compound  symmetry  system  method  ionization potential (IP) [eV]
BaHfSi3O9  No. 188  (0001) facet, top layer a half-occupied layer of BaHf, then 3 O, from the bulk band edges  r²SCAN  3.7
SnTe2S6  No. 12  (40-1) facet, top layer S, then Te, from the bulk band edges  HSE  6.0
Ca2Hf7O16  No. 148  (01-12) facet, top layer O, then O, O, Hf and Ca, from the bulk band edges  r²SCAN  7.2
LiUN2  No. 141  (103) facet, top layer Li, then a half-occupied layer of N and N, from the bulk band edges  r²SCAN  2.8
Pb9O4Br10  No. 85  (110) facet, top layer a half-occupied layer of Br, then PbBr, from the bulk band edges  r²SCAN+rVV10  6.7
La3CoAlS7  No. 173  (10-10) facet, top layer a half-occupied layer of Co, then S, from the bulk band edges  r²SCAN  5.5
Na2NbO2(AsO4)  C2/c  (001) surface, ending in half a plane of O over O, NaOAs, Nb, 2 O, O, 2 Na, O, 2 O, Nb, NaOAs, O, 2 O and O, from the bulk band edges  r²SCAN  7.8
Bi2Mg4O9  P-3c1  (10-10) surface, ending in O over Mg2O, O, O and Bi2O, from the bulk band edges  r²SCAN  6.9
Ce2NCl3  No. 72  (011) facet, top layer Ce, then Cl, from the bulk band edges  r²SCAN+U  3.6
GeSb4S7  No. 11  (001) facet, top layer S, then Ge, from the bulk band edges  r²SCAN+rVV10  5.6
La3BiO7  No. 63  (110) facet, top layer a half-occupied layer of La2Bi2, then 3 O, from the bulk band edges  HSE  5.2
Cs2TcF6  No. 164  (10-10) facet, top layer Cs, then F, from the bulk band edges  HSE  6.2